Relaxed structures from a DFT study of the step O-MoOCl3* + H2O → O-MoOCl2(OH)* + HCl (earlier: MoOCl4 binds at O-H and loses Cl as HCl) on α-cristobalite SiO2(101) with 4.9 single silanols per nm²

They can include metastable forms, forms that only their symmetry keeps from distorting, and reference structures, such as a clean host or a free molecule. Many lattices were held, and may come from another functional. Learned potentials proposed many of the starting structures, and made any amorphous part.

A slab (2 Cl, 16 H, 1 Mo, 66 O and 32 Si atoms), relaxed in r2SCAN+rVV10 with the first 40 atoms held:
117
Lattice="12.8567 0 0 -2.0524 12.6918 0 0 0 21" pbc="T T F"
H 7.08 2.814 4.75
H 3.353 5.987 4.75
H -0.375 9.16 4.75
H 8.755 12.333 4.75
H 1.73 0.184 5.224
H 10.859 3.357 5.224
H 7.132 6.53 5.224
H 3.405 9.703 5.224
O 5.86 1.102 6.082
Si 6.589 2.542 6.105
O 2.133 4.275 6.082
Si 2.862 5.715 6.105
O 11.262 7.448 6.082
Si -0.866 8.888 6.105
O 7.535 10.621 6.082
Si 8.264 12.061 6.105
O 9.267 0.518 6.524
O 5.539 3.691 6.524
O 1.812 6.864 6.524
O 10.941 10.037 6.524
Si 2.254 0.295 6.593
O 0 2.816 6.648
Si 11.383 3.467 6.593
O 9.129 5.989 6.648
Si 7.656 6.64 6.593
O 5.402 9.162 6.648
Si 3.929 9.813 6.593
O 1.675 12.335 6.648
O 2.383 1.84 7.04
O 11.512 5.013 7.04
O 7.785 8.186 7.04
O 4.058 11.358 7.04
Si 5.232 0.017 7.095
Si 1.505 3.19 7.095
Si 10.634 6.363 7.095
Si 6.907 9.536 7.095
O 7.806 2.577 7.164
O 4.078 5.75 7.164
O 0.351 8.923 7.164
O 9.481 12.096 7.164
Si 9.102 1.72 7.595
O 10.41 2.67 7.618
Si 5.379 4.893 7.605
O 6.682 5.849 7.616
Si 1.649 8.065 7.608
O 2.954 9.02 7.618
Si 10.778 11.238 7.606
O -0.77 12.188 7.617
O 5.25 0.636 8.583
O 1.568 3.812 8.584
O 10.67 7.001 8.574
O 6.93 10.176 8.575
O 8.852 1.146 9.081
O 5.198 4.329 9.11
O 1.446 7.507 9.113
O 10.557 10.685 9.109
O 0.128 2.097 9.937
Si 4.625 0.374 10.043
Si 0.904 3.516 10.022
O 9.248 5.29 9.966
Si 10.02 6.715 10.018
O 5.511 8.457 9.961
Si 6.284 9.879 10.018
O 1.793 11.646 10.046
O 3.598 1.566 10.399
O -0.128 4.712 10.356
O 8.991 7.905 10.374
O 5.242 11.057 10.395
Si 9.41 1.322 10.589
Si 5.693 4.518 10.643
Si 11.051 10.85 10.644
O 10.879 0.677 10.693
Si 1.926 7.664 10.654
O 3.415 7.075 10.846
O -0.33 10.218 10.808
O 7.168 3.906 10.864
O 9.543 2.876 11.007
O 5.819 0.405 11.132
Si 12.391 1.095 11.07
Si 8.72 4.262 11.113
O 5.792 6.075 11.062
O 11.188 6.719 11.136
Si 4.956 7.454 11.117
O 2.014 9.216 11.11
O 7.447 9.901 11.137
Si 1.199 10.609 11.137
O -1.684 12.402 11.09
O 2.043 3.509 11.177
Si 3.398 2.702 11.531
Si -0.365 5.831 11.505
Si 8.759 9.033 11.516
Si 5.081 12.23 11.493
O 8.405 0.521 11.571
O 4.649 3.719 11.587
O 0.909 6.827 11.594
O 10.029 10.033 11.596
O 12.478 1.901 12.478
O 8.943 4.956 12.571
O 5.13 8.197 12.56
O 1.402 11.362 12.573
H 9.843 4.903 12.925
O -0.718 5.091 12.91
H 6.017 8.166 12.945
O 8.401 8.323 12.934
O 3.24 1.988 12.984
H -0.429 4.172 12.995
H 4.76 10.62 13.044
O 4.843 11.581 12.979
H 8.754 7.44 13.094
H 0.114 1.471 13.201
H 1.291 10.858 13.393
H 3.802 12.6 13.791
O 5.362 0.699 14.144
Cl 1.305 0.301 14.509
Mo 3.584 0.924 14.493
Cl 1.731 11.528 15.61
O 3.599 2.015 15.738

A slab (2 Cl, 16 H, 1 Mo, 66 O and 32 Si atoms), relaxed in rev-vdW-DF2 with the first 40 atoms held:
117
Lattice="12.8567 0 0 -2.0524 12.6918 0 0 0 21" pbc="T T F"
H 7.08 2.814 4.75
H 3.353 5.987 4.75
H -0.375 9.16 4.75
H 8.755 12.333 4.75
H 1.73 0.184 5.224
H 10.859 3.357 5.224
H 7.132 6.53 5.224
H 3.405 9.703 5.224
O 5.86 1.102 6.082
Si 6.589 2.542 6.105
O 2.133 4.275 6.082
Si 2.862 5.715 6.105
O 11.262 7.448 6.082
Si -0.866 8.888 6.105
O 7.535 10.621 6.082
Si 8.264 12.061 6.105
O 9.267 0.518 6.524
O 5.539 3.691 6.524
O 1.812 6.864 6.524
O 10.941 10.037 6.524
Si 2.254 0.295 6.593
O 0 2.816 6.648
Si 11.383 3.467 6.593
O 9.129 5.989 6.648
Si 7.656 6.64 6.593
O 5.402 9.162 6.648
Si 3.929 9.813 6.593
O 1.675 12.335 6.648
O 2.383 1.84 7.04
O 11.512 5.013 7.04
O 7.785 8.186 7.04
O 4.058 11.358 7.04
Si 5.232 0.017 7.095
Si 1.505 3.19 7.095
Si 10.634 6.363 7.095
Si 6.907 9.536 7.095
O 7.806 2.577 7.164
O 4.078 5.75 7.164
O 0.351 8.923 7.164
O 9.481 12.096 7.164
Si 9.103 1.716 7.617
O 10.419 2.671 7.649
Si 5.381 4.888 7.626
O 6.691 5.849 7.647
Si 1.65 8.06 7.629
O 2.963 9.021 7.649
Si 10.778 11.234 7.628
O -0.761 12.189 7.649
O 5.25 0.646 8.596
O 1.574 3.82 8.597
O 10.674 7.011 8.586
O 6.933 10.187 8.586
O 8.841 1.13 9.11
O 5.186 4.312 9.139
O 1.433 7.487 9.141
O 10.541 10.668 9.137
O 0.128 2.083 9.956
Si 0.896 3.521 10.041
O 9.247 5.277 9.985
Si 10.011 6.72 10.036
O 5.51 8.445 9.98
Si 6.276 9.885 10.036
Si 4.616 0.378 10.064
O 1.792 11.631 10.065
O 3.565 1.567 10.421
O -0.159 4.716 10.365
O 8.958 7.91 10.384
O 5.209 11.062 10.407
Si 9.422 1.301 10.624
O 10.891 0.621 10.718
Si 5.705 4.496 10.679
Si 1.937 7.637 10.69
Si 11.06 10.824 10.679
O -0.319 10.159 10.825
O 7.18 3.849 10.89
O 3.428 7.015 10.872
O 9.592 2.862 11.049
Si 12.404 1.074 11.108
O 5.843 6.062 11.103
O -1.64 12.384 11.134
O 5.807 0.433 11.175
O 2.028 3.534 11.223
Si 8.734 4.244 11.151
O 11.176 6.747 11.176
Si 4.97 7.435 11.154
O 2.061 9.198 11.152
O 7.436 9.932 11.176
Si 1.21 10.586 11.173
Si -0.384 5.827 11.543
Si 5.066 12.229 11.532
O 8.41 0.512 11.629
Si 3.382 2.701 11.578
O 4.652 3.712 11.645
Si 8.74 9.03 11.554
O 0.913 6.812 11.654
O 10.033 10.017 11.657
O 12.478 1.895 12.525
O 8.945 4.951 12.619
O 5.13 8.19 12.609
O 1.393 11.348 12.619
O -0.763 5.066 12.947
O 3.216 1.977 13.04
H -0.474 4.134 13.021
H 9.857 4.9 12.975
H 6.029 8.158 12.996
O 8.355 8.301 12.973
O 4.817 11.565 13.026
H 8.699 7.4 13.12
H 4.746 10.591 13.083
H 0.107 1.453 13.262
H 1.296 10.834 13.448
H 3.796 12.586 13.863
O 5.348 0.689 14.231
Cl 1.273 0.295 14.586
Mo 3.557 0.92 14.565
Cl 1.691 11.508 15.671
O 3.568 2.022 15.82

A slab (2 Cl, 16 H, 1 Mo, 66 O and 32 Si atoms), relaxed in PBEsol with the first 40 atoms held:
117
Lattice="12.8567 0 0 -2.0524 12.6918 0 0 0 21" pbc="T T F"
H 7.08 2.814 4.75
H 3.353 5.987 4.75
H -0.375 9.16 4.75
H 8.755 12.333 4.75
H 1.73 0.184 5.224
H 10.859 3.357 5.224
H 7.132 6.53 5.224
H 3.405 9.703 5.224
O 5.86 1.102 6.082
Si 6.589 2.542 6.105
O 2.133 4.275 6.082
Si 2.862 5.715 6.105
O 11.262 7.448 6.082
Si -0.866 8.888 6.105
O 7.535 10.621 6.082
Si 8.264 12.061 6.105
O 9.267 0.518 6.524
O 5.539 3.691 6.524
O 1.812 6.864 6.524
O 10.941 10.037 6.524
Si 2.254 0.295 6.593
O 0 2.816 6.648
Si 11.383 3.467 6.593
O 9.129 5.989 6.648
Si 7.656 6.64 6.593
O 5.402 9.162 6.648
Si 3.929 9.813 6.593
O 1.675 12.335 6.648
O 2.383 1.84 7.04
O 11.512 5.013 7.04
O 7.785 8.186 7.04
O 4.058 11.358 7.04
Si 5.232 0.017 7.095
Si 1.505 3.19 7.095
Si 10.634 6.363 7.095
Si 6.907 9.536 7.095
O 7.806 2.577 7.164
O 4.078 5.75 7.164
O 0.351 8.923 7.164
O 9.481 12.096 7.164
Si 9.105 1.719 7.611
O 10.418 2.67 7.637
Si 5.383 4.892 7.62
O 6.689 5.851 7.634
Si 1.652 8.063 7.627
O 2.961 9.021 7.636
Si 10.779 11.237 7.623
O -0.762 12.187 7.637
O 5.242 0.621 8.602
O 1.58 3.8 8.6
O 10.675 7.006 8.581
O 6.932 10.178 8.585
O 8.848 1.159 9.113
O 5.211 4.336 9.14
O 10.541 10.699 9.14
O 1.455 7.517 9.151
O 0.127 2.078 9.964
Si 0.907 3.504 10.044
O 9.242 5.281 9.974
Si 10.014 6.714 10.028
O 5.477 8.465 9.974
Si 6.27 9.884 10.031
Si 4.613 0.37 10.072
O 1.773 11.639 10.101
O 3.588 1.578 10.419
O -0.136 4.708 10.353
O 8.97 7.906 10.372
O 5.227 11.074 10.401
Si 9.401 1.336 10.632
Si 5.694 4.539 10.686
Si 1.911 7.667 10.713
Si 11.024 10.852 10.691
O 10.869 0.674 10.75
O 7.168 3.923 10.95
O 3.406 7.084 10.942
O -0.356 10.203 10.853
Si 12.383 1.106 11.133
O 9.546 2.888 11.076
O 5.8 6.101 11.112
O 5.807 0.425 11.173
O 2.032 3.51 11.227
Si 8.73 4.289 11.171
O 11.181 6.733 11.157
Si 4.955 7.483 11.175
O 1.991 9.217 11.198
O 7.426 9.91 11.168
Si 1.167 10.616 11.213
O -1.698 12.399 11.173
Si -0.386 5.809 11.526
Si 8.731 9.015 11.541
Si 5.069 12.234 11.522
O 8.396 0.529 11.624
Si 3.399 2.703 11.576
O 4.641 3.742 11.632
O 0.896 6.805 11.649
O 10.003 10.02 11.649
O 12.473 1.945 12.534
O 9.002 5.022 12.612
O 5.185 8.249 12.61
O 1.346 11.384 12.648
H -0.54 4.08 12.944
O -0.795 5.029 12.909
H 9.94 4.979 12.912
H 6.111 8.213 12.939
O 8.338 8.267 12.944
O 3.276 1.98 13.037
H 8.648 7.344 13.047
O 4.811 11.557 13.008
H 4.795 10.578 13.057
H 0.148 1.524 13.262
H 1.24 10.898 13.497
H 3.797 12.466 13.813
O 5.324 0.552 14.216
Mo 3.571 0.896 14.541
Cl 1.253 0.448 14.587
Cl 1.534 11.482 15.634
O 3.656 1.976 15.802
